Simulation summary

Calculations on AlAsGaN (space group P-4m2, #115) (using the GaAlNP cell parameters) with r²SCAN yield a mean distance to the nearest neighbour of 2.064 Å and a mean distance from the As site to its 4 nearest neighbours of 2.324 Å.